Cs2NaOsO6 (Fmm2, no. 42) was studied in DFT-r2SCAN, where its energy of formation equals -1.41 eV per atom.
BiSnSbO6 (P312, no. 149) was studied in DFT-r2SCAN, where its density equals 7.34 g/cm³ and its cohesive energy equals 4.40 eV/atom.
Within DFT-r2SCAN, WFe3Co2Al4 (P4/nmm, no. 129) is found to have an energy of formation of -0.29 eV per atom.
Ti2MnCu (P4/nmm, no. 129) was studied in PBEsol+DMFT at 600 K with a fixed double counting, where its magnetic ions' share of the states at the poorer edge of the gap by DMFT, taken as 0 if there is no gap or a wide band sets it equals 0.0 % and its mean lasting moment of the Mn atoms by DMFT equals 0.2 μB.